Compound & System & Theory & Remark & Ionization potential [eV] \\
\hline
ordered GaTe$_{0.5}$Se$_{0.5}$ & freestanding sheet & HSE06 & doubtful & 5.9 \\
ordered In$_{0.5}$Ga$_{0.5}$S & freestanding sheet, 2L, parallel orientation, S eclipsing S & r2SCAN+D3(BJ) & doubtful & 6.7 \\
WSSe & freestanding sheet, 2L, θ = 0°, S-over-hollow registry & HSE06 & doubtful & 4.7 \\
WSeTe & freestanding sheet, double layer, interlayer rotation 180°, Se at the W top site & LDA & doubtful & 4.2 \\
SnS$_2$ & freestanding sheet, parallel-stacked bilayer, S on top of Sn & PBE+D3(BJ) & - & 6.7 \\
InS & sheet, two layers, parallel, S over S & optB88-vdW & - & 6.5 \\
InSbTe3 & sheet, two layers, turned 180°, Te over Sb & PBE+D3(BJ) & doubtful & 4.5 \\
MoSeTe & freestanding sheet, double layer, interlayer rotation 180°, Te at the Mo top site & HSE06@PBE & doubtful & 5.6 \\
PtSe$_2$ & freestanding sheet, two stacked monolayers, same orientation, selenium above deeper-lying selenium & LDA & - & 4.9 \\
ZrSSe & sheet, two layers, turned 180°, Se over S & PBE+D3(BJ) & doubtful & 5.7 \\
CdBr2 & sheet, two layers, parallel, Br over a deeper Br & HSE06 & - & 8.0 \\
InGaSSe & freestanding sheet, double layer, interlayer rotation 180°, S at the Ga top site & vdW-DF2 & doubtful & 5.6 \\
MoS2 & sheet, two layers, parallel, S over S & HSEsol & - & 6.2 \\
ZrAsBr & freestanding sheet, double layer, interlayer rotation 180°, As at the Br top site & HSE06@PBE & doubtful & 5.0 \\
MoTe$_2$ & freestanding sheet, 2L, θ = 0°, Te-over-hollow registry & rev-vdW-DF2 & doubtful & 5.0 \\
BP & freestanding sheet & revTPSS & - & 5.1 \\